First-principles data

ordered HgGe$_{0.5}$Si$_{0.5}$P$_{2}$(121) surface in I$\bar{4}$, no. 82 | r2SCAN | surface energy 0.71 J/m2
zirconium tungsten rhenium nitride ZrWRe$_{2}$N$_{6}$ in Cmcm, no. 63, temperature: 300 | Boltzmann equation in the hybrid HSE06 | mean width of the phonons, as a share of their frequency, at 300 K by the Boltzmann equation in HSE06 0.33 % | share of the lattice thermal conductivity that is tunnelling between modes at 300 K by the Boltzmann equation in HSE06 0.47 %
HgS in Pnma | HSE06 | calculated least direct gap 1.05 eV; vs lab value: HgS (hexagonal, P3121): band gap 2.0 eV (300 K)
tantalum molybdenum nitride TaMo$_{2}$N in I4/mmm, no. 139, treated as non-magnetic | r2SCAN | energy of formation -0.51 eV/atom